Computed values

| crystal | symmetry | system | theory | result |
|---|---|---|---|---|
| BC2N | P222_1 | (110) slab, 7.7 Å film | DFT-PBEsol | ionization energy 5.33 eV |
| ordered Sc0.25Al0.75N | Pm-3m | - | DFT-r2SCAN | volume 9.2 Å³/atom |
| sinoite (Si2N2O) | - | (010) slab, 11.1 Å film | DFT-PBE | electron affinity 3.46 eV |
| ordered AlAs0.75P0.25 | P-43m | - | PBEsol+D3 | mean electron effective mass 0.29 m_e |